First-principles data

## anatase TiO<sub>2</sub> (I4<sub>1</sub>/amd, #141), Ru<sub>Ti</sub> defect, 1 in 10
B3LYP results
remark: doubtful
calculated maximum bandgap in the neighbourhood of the Fermi energy: 2.350 eV
experimental value: undoped TiO2 (anatase, I41/amd): band gap 3.2 eV (bulk)

## ScIn2AlN4 (Amm2), Cd substituting for Sc, 1 in 4
MS-B86bl results
remark: doubtful: it includes the strain energy of another functional's geometry
substitution energy E<sub>sub</sub>: 5.82 eV

## BaMn<sub>2</sub>C<sub>2</sub> (I4/mmm, #139), (100) facet, 8.9 Å film
optPBE-vdW results
calculated bandgap energy: 0.00 eV

## Rh<sub>2</sub>CoCu<sub>2</sub>Al<sub>5</sub> (Amm2, #38), (010) facet, 4.2 Å film
HSE06 results
average DOS within approximately ±0.2 eV of the Fermi level: 0.329 states/eV per atom
spin polarization around the Fermi energy: -9.26 %
largest atomic spin magnetic moment: 1.669 Bohr magnetons